amorphous Al2O3 on amorphous SiO2, Al atom (bonded to 6 O at 1.85 to 2.13 Å; 1.3 Å into the amorphous Al2O3 from the interface) in a stack
functional: r²SCAN ΔSCF on HSE06 geometries
remark: atoms' shifts narrowly missed their lab check; one small model of the interface; the frozen core made Al's shifts 12% off in test molecules
Al 2p binding energy shift relative to the average inside the amorphous Al₂O₃: 0.48 eV

amorphous Al2O3 on amorphous InGaZnO4, Al atom (bonded to 4 O at 1.76 to 1.81 Å; 3.1 Å from the defect's centre; 1.2 Å into the amorphous Al2O3 from the interface) at an O vacancy (charge 0; 2.0 Å into the amorphous Al2O3 from the interface) in a stack
functional: HSE06 ΔSCF
remark: atoms' shifts narrowly missed their lab check; one small model of the interface; includes a wider rearrangement of the stack; the frozen core made Al's shifts 12% off in test molecules; not converged with the cell's size
Al 2p BE shift vs. the same atom without the defect: 0.51 eV

alpha-Al₂O₃, defect pair of O-site C and O-site N (C_O–N_O), charge +3, atom: Al with 4 O at 1.74 to 1.96 Å, 1 N at 1.99 Å and 1 C at 2.22 Å, 2.0 Å from the defect
functional: HSE06 ΔSCF on r²SCAN geometries
remark: such values missed their lab check, which had only other elements
EB(Al 2p) − EB(Al 2p, perfect crystal): 1.55 eV

w-AlN, Al-site Ga (Ga_Al), charge 0, atom: Al with 4 N at 1.88 to 1.90 Å, 3.1 Å from the defect
functional: HSE06 ΔSCF on r²SCAN geometries
remark: such values missed their lab check, which had only other elements
EB(Al 2p) − EB(Al 2p, perfect crystal): -0.03 eV

amorphous Al₂O₃ film with TiN(001) top and bottom electrodes and 5.2 × 10¹⁴ cm⁻² of extra oxygen, Al atom (bonded to 5 O at 1.76 to 2.00 Å; 2.2 Å from the defect's centre; 4.0 Å into the amorphous Al2O3 from the electrode's outer plane) at an O vacancy (3.9 Å into the amorphous Al2O3 from the electrode's outer plane) in a stack
functional: PBEsol ΔSCF on r²SCAN geometries
remark: atoms' shifts narrowly missed their lab check; one small model of the interface; the stack has a lower, rebuilt form; the shift's zero is unsure by a few tenths of an eV; the frozen core made Al's shifts 12% off in test molecules
Al 2p XPS chemical shift from the mean binding energy 3–5.5 Å from the metal electrode in defect-free amorphous Al₂O₃: 0.03 eV
initial-state term of ΔEB(Al 2p) relative to the mean EB at 3–5.5 Å from the metal in defect-free amorphous Al₂O₃: 0.10 eV
final-state term of ΔEB(Al 2p) relative to the mean EB at 3–5.5 Å from the metal in defect-free amorphous Al₂O₃: -0.07 eV

bilayer of a-Al₂O₃ on top of a-Si₃N₄, Al atom (bonded to 5 O at 1.77 to 1.93 Å; 1.4 Å into the amorphous Al2O3 from the interface) in a stack
functional: HSE06 ΔSCF
remark: atoms' shifts narrowly missed their lab check; one small model of the interface; the frozen core made Al's shifts 12% off in test molecules
Al 2p binding energy shift relative to the average inside the amorphous Al₂O₃: -0.69 eV

amorphous HfO2 between Ti3AlC(001) electrodes, Al atom (bonded to 8 Ti at 2.85 to 3.13 Å and 1 Hf at 3.30 Å; 1.7 Å from the defect's centre; in the electrode's outer plane) at an O vacancy (1.8 Å into the amorphous HfO2 from the electrode's outer plane) in a stack
functional: PBEsol ΔSCF on r²SCAN geometries
remark: atoms' shifts narrowly missed their lab check; one small model of the interface; the stack's own moments are left out; the frozen core made Al's shifts 12% off in test molecules
Al 2p BE shift vs. the mean BE inside the defect-free electrode: 0.33 eV
initial-state term of the Al 2p XPS chemical shift, measured from the mean peak position within the electrode of the model without the defect: 0.45 eV
final-state shift ΔE_final(Al 2p) from the defect-free electrode-interior average: -0.12 eV

amorphous Al2O3 between Ru(0001) electrodes, Al atom (bonded to 5 O at 1.77 to 1.98 Å; 3.7 Å into the amorphous Al2O3 from the electrode's outer plane) in a stack
functional: LAK ΔSCF on r²SCAN geometries
remark: atoms' shifts narrowly missed their lab check; one small model of the interface; the stack has a lower, rebuilt form; the shift's zero is unsure by a few tenths of an eV; the frozen core made Al's shifts 12% off in test molecules
ΔBE(Al 2p) vs. the mean in amorphous Al₂O₃ at 3–5.5 Å from the metal: -0.10 eV

amorphous ZrO2 on amorphous Al2O3, Al atom (bonded to 4 O at 1.71 to 1.78 Å; 0.2 Å into the amorphous Al2O3 from the interface) in a stack
functional: HSE06 ΔSCF
remark: atoms' shifts narrowly missed their lab check; one small model of the interface; the frozen core made Al's shifts 12% off in test molecules
Al 2p binding energy shift relative to the average inside the amorphous Al₂O₃: -0.59 eV

Al₂O₃ film on the As-terminated In₀.₅Ga₀.₅As(001) substrate, Al atom (bonded to 3 O at 1.78 to 1.91 Å and 1 As at 2.34 Å; 0.6 Å into the amorphous Al2O3 from the interface) in a stack
functional: r²SCAN ΔSCF on HSE06 geometries
remark: atoms' shifts narrowly missed their lab check; one small model of the interface; the alloy is an ordered stand-in; the frozen core made Al's shifts 12% off in test molecules
Al 2p binding energy shift relative to the average inside the amorphous Al₂O₃: -1.00 eV

amorphous Al2O3 between Pt(111) electrodes, Al atom (bonded to 3 O at 1.75 to 1.80 Å and 2 Pt at 2.55 to 2.73 Å; 2.2 Å into the amorphous Al2O3 from the electrode's outer plane) in a stack
functional: LAK ΔSCF on r²SCAN geometries
remark: atoms' shifts narrowly missed their lab check; one small model of the interface; the shift's zero is unsure by a few tenths of an eV; the frozen core made Al's shifts 12% off in test molecules
ΔBE(Al 2p) vs. the mean in amorphous Al₂O₃ at 3–5.5 Å from the metal: -0.74 eV

Al₂O₃/SiO₂/Si(001), Al atom (bonded to 5 O at 1.77 to 2.05 Å; 3.2 Å into the amorphous Al2O3 from the SiO2/Al2O3 interface nearest the channel's lower face) in a stack
functional: r²SCAN ΔSCF on HSE06 geometries
remark: atoms' shifts narrowly missed their lab check; one small model of the interface; a final state kept from drawing electrons into an empty level; the frozen core made Al's shifts 12% off in test molecules
Al 2p binding energy shift relative to the average inside the amorphous Al₂O₃: 0.43 eV

zinc-blende AlAs [F-43m], Al on As's site, charge -2, atom: Al with 4 Al at 2.44 to 2.45 Å, part of the defect
functional: HSE06 ΔSCF on r²SCAN geometries
remark: such values missed their lab check, which had only other elements
EB(Al 2p) − EB(Al 2p, perfect crystal): -4.15 eV

wurtzite GaN [P63mc], Al on Ga's site next to O on N's site, charge +1, atom: Al with 3 N at 1.87 to 1.88 Å and 1 O at 1.90 Å, part of the defect
functional: r²SCAN ΔSCF
remark: such values missed their lab check, which had only other elements
Al 2p XPS chemical shift vs. Al on the Ga site (q = 0): 0.92 eV
initial-state term of ΔEB(Al 2p) (reference: Al on the Ga site, defect charge 0): 0.85 eV
final-state relaxation contribution to the Al 2p BE shift (reference: Al on the Ga sublattice at charge 0): 0.07 eV

rhombohedral AlLaO₃, O vacancy (V_O), charge 0, atom: Al with 5 O at 1.88 to 1.90 Å, 1.9 Å from the defect
functional: HSE06 ΔSCF on r²SCAN geometries
remark: such values missed their lab check, which had only other elements
EB(Al 2p) − EB(Al 2p, perfect crystal): -0.44 eV

m-HfO₂, defect pair of Hf-site Al and O-site N (Al_Hf–N_O), charge +2, on the O site with 3 Hf at 2.04 to 2.14 Å, atom: Al with 4 O at 1.82 to 1.90 Å and 1 N at 1.89 Å, part of the defect
functional: PBEsol ΔSCF on r²SCAN geometries
remark: such values missed their lab check, which had only other elements
Al 2p XPS chemical shift vs. Al on the Hf site (q = -1): 0.07 eV

C [Fd-3m], Al on C's site next to O on C's site, charge -1, atom: Al with 1 O at 1.67 Å and 4 C at 1.79 to 2.23 Å, part of the defect
functional: PBEsol ΔSCF on r²SCAN geometries
remark: such values missed their lab check, which had only other elements
Al 2p XPS chemical shift vs. Al on the C site (q = -1): 1.01 eV

Al₀.₂₅Ga₀.₇₅N coherently grown on (0001)-oriented GaN, Al atom (bonded to 4 N at 1.90 to 1.91 Å; 3.4 Å from the defect's centre; 1.0 Å into the Al0.25Ga0.75N from the interface at the N face (000-1) of GaN) at interstitial H (charge +1; 0.2 Å into the GaN from the interface at the N face (000-1) of GaN) in a stack
functional: HSE06 ΔSCF
remark: atoms' shifts narrowly missed their lab check; one small model of the interface; the alloy is an ordered stand-in; the frozen core made Al's shifts 12% off in test molecules
Al 2p BE shift vs. the same atom without the defect: 0.39 eV

ZnGaInO₄ [#10], defect pair of Zn-site Al and an interstitial F atom (Al_Zn–Fᵢ), Ga and Zn ordered in rows, charge 0, atom: Al with 5 O at 1.79 to 2.15 Å and 1 F at 1.83 Å, part of the defect
functional: PBEsol ΔSCF on r²SCAN geometries
remark: such values missed their lab check, which had only other elements
Al 2p XPS chemical shift vs. Al on the Ga site (q = 0): -0.15 eV